DFT results

With r2SCAN+SOC, we obtain for monoclinic W5Ti2 in C2/m a theoretical band-gap energy of 0.00 eV. Calculations on trigonal Al5InAs3P3 in P3m1 with DFT (PBEsol) yield a theoretical band-gap energy of 0.55 eV. Calculations on tetragonal In3Cu12Fe in P4/mmm (+4.5% [100] uniaxial strain) with HSE12s yield a theoretical band-gap energy of 0.00 eV. With HSE06 hybrid DFT, we obtain for orthorhombic Al2Bi3Lu3N in Fmm2 a theoretical band-gap energy of 0.00 eV. With HISS+SOC, we obtain for orthorhombic Ga4InAlPd2La2 in Pmm2 a theoretical band-gap energy of 0.00 eV. With r2SCAN+D3(BJ)-ATM, we obtain for monoclinic Bi2Zr3LuLa4Sb2 in C2 a theoretical band-gap energy of 0.00 eV. With DFT (PBEsol), we obtain for rhombohedral SiZr3SnO10 in R3m a theoretical band-gap energy of 1.81 eV. Calculations on hexagonal NbS in P-6m2 (-1% biaxial strain parallel to (10-10)) with DFT-LDA yield a theoretical band-gap energy of 0.00 eV. Calculations on hexagonal SnGa2ZnO6 in P-6m2 with r2SCAN+D3(BJ) yield a theoretical band-gap energy of 0.00 eV. With HSE06 hybrid DFT, we obtain for triclinic Pt2WMoNbSi6 in P1 (P1-ordered, unlike-pair fraction 100%) a theoretical band-gap energy of 0.00 eV. With HSE06+D3, we obtain for orthorhombic SiSe2 in Ibam (at 4 GPa) a theoretical band-gap energy of 2.19 eV. In experiments on SiSe2 (phase not stated) at ambient pressure, the band gap is 2.4 eV. With optB86b-vdW, we obtain for trigonal SnPb5Se6 in P-3m1 (+3% [0001] uniaxial strain) a theoretical band-gap energy of 0.00 eV. With LAK, we obtain for trigonal Zn5CdO6 in P3m1 (fixed CuZn5O6 cell) a theoretical band-gap energy of 0.71 eV. Calculations on rhombohedral PbGe3Te4 in R3m (at 3 GPa) with r2SCAN meta-GGA yield a theoretical band-gap energy of 0.59 eV. Calculations on C8H10ClN3O in P-1 with PBEsol+D3(BJ) yield a theoretical band-gap energy of 2.77 eV. Calculations on SnFI in Pnma with r2SCAN+rVV10 (remark: doubtful: it relaxed to a cell whose proportions differ from the given one's by over 8%) yield a theoretical band-gap energy of 2.75 eV.